Computed values

Within PBE+D3(BJ), CuSe in Cmcm is found to have a density of states within about 0.4 eV of the Fermi level of 0.360 states/eV per atom.

WMo2VS8 in Pmm2 (-2.25% biaxial strain in the (100) plane) was studied in rVV10, where its density of states within about 0.4 eV of the Fermi level equals 0.244 states/eV per atom.

CuNiCo₁₀ in P3m1, no. 156 (-0.8% isotropic strain within the (0001) plane) was studied in PBE (remark: doubtful), where its density of states within about 0.4 eV of the Fermi level equals 0.942 states/eV per atom, its spin polarisation near the Fermi level equals -60.46 % and its energy relative to the unstrained cell equals 2.297 meV/atom.

Within r²SCAN, Ti₄Hf₃N₇ in Immm, no. 71 (+3.6% [100]/[010] shear strain) is found to have a density of states within about 0.4 eV of the Fermi level of 0.368 states/eV per atom, an energy relative to the unstrained cell of 6.747 meV/atom and a shear stress of 5.694 GPa.

Within PBEsol, Al₈MoTi₃ in Imm2, no. 44 (-1% [100] uniaxial strain) is found to have a density of states within about 0.4 eV of the Fermi level of 0.559 states/eV per atom, an energy relative to the unstrained cell of 0.551 meV/atom and a uniaxial stress, positive in tension of -1.089 GPa.

Within r²SCAN, Cu₅Au₃Sb₈ in P3̄m1, no. 164 is found to have a density of states within about 0.4 eV of the Fermi level of 0.411 states/eV per atom.

Within PBEsol, TiVO4 in P-421m (+3% uniaxial strain along [110], other dimensions held) is found to have a density of states within about 0.4 eV of the Fermi level of 0.382 states/eV per atom, a spin polarisation near the Fermi level of 81.68 %, a largest spin moment on one atom of 0.845 μB, an energy relative to the unstrained cell of 10.16 meV/atom and a uniaxial stress, positive in tension of 10.30 GPa.

Within PBE+D3(BJ), Pt₄SSe₄Te₃ in Pm, no. 6 (+2.4% [010]/[001] shear strain) (remark: doubtful) is found to have a density of states within about 0.4 eV of the Fermi level of 0.311 states/eV per atom.

ZnZr₂Ti in R3̄m, no. 166 was studied in PBE, where its density of states within about 0.4 eV of the Fermi level equals 1.113 states/eV per atom and its largest spin moment on one atom equals 1.114 μB.

Within LDA+SOC, cubic Heusler GaMn₃ (ISPIN = 1) is found to have a density of states within about 0.4 eV of the Fermi level of 1.650 states/eV per atom.

CdO in Fm-3m was studied in PBE+D3(BJ) (remark: doubtful), where its density of states within about 0.4 eV of the Fermi level equals 0.044 states/eV per atom.

MnS₂ in Pnma, no. 62 (under biaxial strain of +1.6% in the (001) plane, other dimensions fixed) was studied in PBEsol, where its density of states within about 0.4 eV of the Fermi level equals 0.439 states/eV per atom, its largest spin moment on one atom equals 2.213 μB, its energy relative to the unstrained cell equals 4.519 meV/atom and its mean in-plane stress, positive in tension equals 2.801 GPa. In the lab, unstrained MnS2 (pyrite, Pa-3) shows an ordered moment of 5 μB (for Mn).

Al₅GaZr₆ in C2/m, no. 12 was studied in PBE, where its density of states within about 0.4 eV of the Fermi level equals 0.704 states/eV per atom.

Cu₂Ca₃O₄Cl₂ in I4/mmm, no. 139 (-1.2% [001] uniaxial strain) was studied in r²SCAN, where its density of states within about 0.4 eV of the Fermi level equals 0.138 states/eV per atom, its energy relative to the unstrained cell equals 0.286 meV/atom and its uniaxial stress, positive in tension equals -0.585 GPa.

IrTi₂TaO₈ in Pmmm, no. 47 was studied in SCAN, where its density of states within about 0.4 eV of the Fermi level equals 0.235 states/eV per atom.

Within PBE, Hf2Ti3Mo3N8 in Pm (at 10 GPa) is found to have a density of states within about 0.4 eV of the Fermi level of 0.373 states/eV per atom.

orthorhombic perovskite RuSrO₃ (+2.4% isotropic strain within the (100) plane) was studied in PBEsol, where its density of states within about 0.4 eV of the Fermi level equals 0.841 states/eV per atom, its energy relative to the unstrained cell equals 10.03 meV/atom and its mean in-plane stress, positive in tension equals 5.889 GPa.

Within AM05, Nb₃AsP₂ in Cm, no. 8 is found to have a density of states within about 0.4 eV of the Fermi level of 0.284 states/eV per atom.

Ta3Ti5Si8 in Pmm2 was studied in r²SCAN, where its density of states within about 0.4 eV of the Fermi level equals 0.537 states/eV per atom.

CoNi4Si10 in R-3m (-2.25% uniaxial strain along [0001]) was studied in SCAN, where its density of states within about 0.4 eV of the Fermi level equals 0.203 states/eV per atom.

Within WC, Pt₂FeMo in Pmmm, no. 47 is found to have a density of states within about 0.4 eV of the Fermi level of 0.866 states/eV per atom and a largest spin moment on one atom of 2.570 μB.

Within PBE+D3(BJ), WNbS₄ in P3̄m1, no. 164 (-0.75% isotropic strain within the (0001) plane) (remark: doubtful) is found to have a density of states within about 0.4 eV of the Fermi level of 0.349 states/eV per atom.

SbBP₂ in P3m1, no. 156 was studied in LDA, where its density of states within about 0.4 eV of the Fermi level equals 0.270 states/eV per atom.

Within LDA, Cr₂Ba₃O₈ in R3̄m, no. 166 (remark: doubtful) is found to have a density of states within about 0.4 eV of the Fermi level of 0.413 states/eV per atom and a spin polarisation near the Fermi level of 92.71 %.

Ni₅Pt₃CoFe₃ in Pmm2, no. 25 was studied in RPBE, where its density of states within about 0.4 eV of the Fermi level equals 0.806 states/eV per atom, its spin polarisation near the Fermi level equals -54.57 % and its largest spin moment on one atom equals 3.100 μB.

TaHfSi₂ in Pmm2, no. 25 (external pressure of 2.5 GPa) was studied in PBE, where its density of states within about 0.4 eV of the Fermi level equals 0.466 states/eV per atom.

Within PW91, Ta3Se8 in R-3 (on the lattice of Ir3Se8) is found to have a density of states within about 0.4 eV of the Fermi level of 0.571 states/eV per atom.

WZr₂HfCl₁₂ in R3̄m, no. 166 was studied in PBE (remark: doubtful), where its density of states within about 0.4 eV of the Fermi level equals 0.434 states/eV per atom.

Within PBEsol, Cr2WVN4 in P3m1 is found to have a density of states within about 0.4 eV of the Fermi level of 0.567 states/eV per atom.

VInTe₄ in P2₁/m, no. 11 (ISPIN = 1) was studied in PBE+D3(BJ), where its density of states within about 0.4 eV of the Fermi level equals 0.753 states/eV per atom and its energy relative to the ferromagnetic start equals 127.2 meV per V atom.

VNBr in P-3m1 was studied in PBE, where its density of states within about 0.4 eV of the Fermi level equals 0.675 states/eV per atom, its spin polarisation near the Fermi level equals 31.46 % and its largest spin moment on one atom equals 0.860 μB.

TiAl3C3 in P63/mmc was studied in PBEsol, where its density of states within about 0.4 eV of the Fermi level equals 0.226 states/eV per atom.